DFT results

formula, symmetry, case, functional, remark, result
orthorhombic RuIrPtNiAl4, "Pmmm, no. 47", "Au_{Pt}, 1 out of 4", PBEsol, -, electronic density of states near the Fermi level (within about 0.4 eV) 0.356 states/eV per atom
rhombohedral TiAl3O6, "R3, no. 146", -, RPBE, doubtful, electronic density of states near the Fermi level (within about 0.4 eV) 0.309 states/eV per atom; electron spin polarization in an energy window around E_F 99.06 %
CrMoCN, P3m1, "Bi substituting for Mo, 1 in 9", PBE, -, electronic density of states near the Fermi level (within about 0.4 eV) 0.487 states/eV per atom; electron spin polarization in an energy window around E_F 3.40 %; total spin moment m_s of the cell 2.061 Bohr magnetons; largest atomic spin magnetic moment 1.783 Bohr magnetons
orthorhombic Ga3AlN2As2, "Cmm2, no. 35", -, revPBE+D3(BJ), doubtful, electronic density of states near the Fermi level (within about 0.4 eV) 0.107 states/eV per atom
rhombohedral Ge4Si3C, "R3m, no. 160", "As_{Ge} (site 2 of 4), 1 out of 16", r2SCAN, -, electronic density of states near the Fermi level (within about 0.4 eV) 0.105 states/eV per atom
trigonal WMoN2, "P3m1, no. 156", "In_{Mo}, 1 out of 9", PBE, -, electronic density of states near the Fermi level (within about 0.4 eV) 0.571 states/eV per atom
FeAl2B6, C2/m, "neutral B vacancy (site 1 of 3), 27-atom cell", PBEsol, -, electronic density of states near the Fermi level (within about 0.4 eV) 0.306 states/eV per atom; electron spin polarization in an energy window around E_F -11.28 %; total spin moment m_s of the cell 5.295 Bohr magnetons; largest atomic spin magnetic moment 1.803 Bohr magnetons
TaGe2, P3212, "As substituting for Ge, 1 in 18", PBEsol, -, electronic density of states near the Fermi level (within about 0.4 eV) 0.327 states/eV per atom
RuPtNi2Si4, Pm, -, r2SCAN, -, electronic density of states near the Fermi level (within about 0.4 eV) 0.294 states/eV per atom
Ti2NbN3, Pmmm, "C substituting for N (site 3 of 4), 8.33% C", WC, -, electronic density of states near the Fermi level (within about 0.4 eV) 0.433 states/eV per atom
CoNiSi4, R-3m, "Al substituting for Si (10-fold site), 1 in 16", PBEsol, -, electronic density of states near the Fermi level (within about 0.4 eV) 0.225 states/eV per atom
orthorhombic ZrTiSi2, "Pmn21, no. 31", "neutral Zr_{i}, supercell of 32 atoms", PBE, -, electronic density of states near the Fermi level (within about 0.4 eV) 0.429 states/eV per atom
trigonal TiWCN, "P3m1, no. 156", "Zr_{Ti}, doped with 11.1% zirconium", r2SCAN, -, electronic density of states near the Fermi level (within about 0.4 eV) 0.297 states/eV per atom; electron spin polarization in an energy window around E_F -10.82 %; largest atomic spin magnetic moment 0.692 Bohr magnetons
tetragonal Hf2CN, "P4/mmm, no. 123", -, PBEsol, -, electronic density of states near the Fermi level (within about 0.4 eV) 0.224 states/eV per atom
tetragonal BaIn4Si3, "P4/mmm, no. 123", -, PBEsol, -, electronic density of states near the Fermi level (within about 0.4 eV) 0.488 states/eV per atom
TiN, -, "C_{N}, 1 out of 16", r2SCAN, -, electronic density of states near the Fermi level (within about 0.4 eV) 0.395 states/eV per atom
orthorhombic TiTaO4, "Cmmm, no. 65", biaxial ε_∥ = -1% on (100) ≡ {110}_tet, PBEsol, doubtful, electronic density of states near the Fermi level (within about 0.4 eV) 0.486 states/eV per atom; electron spin polarization in an energy window around E_F 10.90 %; largest atomic spin magnetic moment 0.133 Bohr magnetons
Na4ZnHg3As4, I-42m, -, PBEsol, doubtful, electronic density of states near the Fermi level (within about 0.4 eV) 0.137 states/eV per atom
trigonal Pt3S2Se4, "P-3m1, no. 164", "Rh_{Pt} (next to 6 Se), 1 out of 12", PBE+D3(BJ), -, electronic density of states near the Fermi level (within about 0.4 eV) 0.203 states/eV per atom
tetragonal ZrV2, "I41/amd, no. 141", "Hf_{Zr}, -1.2% biaxial strain in the (001) plane, 1/8 doping", PBEsol, -, electronic density of states near the Fermi level (within about 0.4 eV) 1.760 states/eV per atom
tetragonal CuTi2S4, "I41/amd, no. 141", "Ga_{Cu}, 1 out of 4", r2SCAN, doubtful, electronic density of states near the Fermi level (within about 0.4 eV) 0.556 states/eV per atom
trigonal TaWMoP3, "P3m1, no. 156", "neutral V_{W}, supercell of 24 atoms", optB88-vdW, -, electronic density of states near the Fermi level (within about 0.4 eV) 0.399 states/eV per atom
tetragonal Mn2GaAlSn2, "P4mm, no. 99", "neutral V_{Ga}, supercell of 24 atoms", TPSS, -, electronic density of states near the Fermi level (within about 0.4 eV) 0.657 states/eV per atom; electron spin polarization in an energy window around E_F -22.85 %; total spin moment m_s of the cell 22.7 Bohr magnetons; largest atomic spin magnetic moment 2.989 Bohr magnetons
MnCoB4, Pmm2, "Ga substituting for Co, 1 in 4", r2SCAN, -, electronic density of states near the Fermi level (within about 0.4 eV) 0.345 states/eV per atom
Co3AlFe2, P-3m1, -, WC, -, electronic density of states near the Fermi level (within about 0.4 eV) 0.481 states/eV per atom; electron spin polarization in an energy window around E_F -18.68 %; largest atomic spin magnetic moment 2.757 Bohr magnetons; mixing enthalpy with respect to Pm-3m CoFe and Pm-3m CoAl -21.37 meV atom⁻¹
trigonal Ag8O3F, "P-3m1, no. 164", -, r2SCAN, -, electronic density of states near the Fermi level (within about 0.4 eV) 0.419 states/eV per atom; mixing enthalpy with respect to P-3m1 Ag2F and P-3m1 Ag2O -7.777 meV atom⁻¹
orthorhombic PdS2, "Pbca, no. 61", -, PBEsol, -, electronic density of states near the Fermi level (within about 0.4 eV) 0.141 states/eV per atom
hexagonal NaPt3B, "P6/mmm, no. 191", "neutral H_{i}, supercell of 30 atoms", r2SCAN, -, electronic density of states near the Fermi level (within about 0.4 eV) 0.263 states/eV per atom
trigonal Co2IrAl3, "P-3m1, no. 164", -, PBE, doubtful, electronic density of states near the Fermi level (within about 0.4 eV) 0.394 states/eV per atom
Sn2SiGe3, P3m1, "neutral Ge interstitial, 24-atom cell", LDA, -, electronic density of states near the Fermi level (within about 0.4 eV) 0.190 states/eV per atom
CaCu5-type LaCu5, P6/mmm, -, r2SCAN, -, electronic density of states near the Fermi level (within about 0.4 eV) 0.593 states/eV per atom
orthorhombic Ag2CuSn, "Pmm2, no. 25", "Ga_{Sn} (site 1 of 2), doped with 12.5% gallium", LDA, -, electronic density of states near the Fermi level (within about 0.4 eV) 0.250 states/eV per atom